PBEsol on HSE06 geometries run on silicon (Si), Au_Si, charge +1, spin 1, about Cs symmetry, nucleus: Si with 3 Si at 2.33 to 2.38 Å and 1 Au at 2.44 Å, 2.44 Å from the atom with the most spin, mean of 2 alike (remark: the ground state is unsure) finished: site spin magnetisation (Voronoi-cell integration) = 0.173 electrons
PBEsol (partly with r2SCAN force constants) + T-matrix and Boltzmann transport run on wurtzite GaN [P63mc], interstitial B, charge +3, no free-carrier scattering, 1e20 defects/cm³ (remark: the same calculation in r2SCAN missed its lab check on dopants that give free carriers; the defect's scattering is probably a little low; from a small supercell, whose images affect the defect strongly; rough, as an atom is too loosely held to be harmonic; the force constants are rough) finished: ⟨τ_ph-def⁻¹⟩ at 1 THz = 11 ns⁻¹, ⟨τ_ph-def⁻¹⟩ at 1.5 THz = 110 ns⁻¹, ⟨τ_ph-def⁻¹⟩ at 2 THz = 190 ns⁻¹, ⟨τ_ph-def⁻¹⟩ at 3 THz = 87 ns⁻¹, ⟨τ_ph-def⁻¹⟩ at 4 THz = 100 ns⁻¹, ⟨τ_ph-def⁻¹⟩ at 6 THz = 120 ns⁻¹
RPBE-D3//r2SCAN+rVV10 run on NH3 on clean α-Al2O3(0001), adsorbed without dissociation, 0.73/nm² finished: adsorption energy E_ads (negative = exothermic) = -1.58 eV
ωB97M-V/SMD//B3LYP-D4 with 12 explicit outer waters run on [TaCl6]⁻(aq), oct., spin mult. 1 finished: total IAO charge on the outer water molecules = -0.08 e